compound, space group, system, theory, result
zirconium nitride, Fm-3m, "vacancy-assisted Mg migration, replacing zirconium, with a zirconium-site vacancy as its partner", r²SCAN, Bader charge of Mg (in the lowest state) 1.72 e; magnetic moment of Mg (in the lowest state) 0 μB; relaxation volume (in the lowest state) -6.0 Å³; shortest Mg-N distance (in the lowest state) 2.18 Å
B1 magnesium oxide, -, "Sc dopant on a Mg site complexed with a Li dopant on a Mg site, net charge 0 e", r²SCAN, Bader charge of Mg (one atom 4.3 Å from the defect's centre) 1.67 e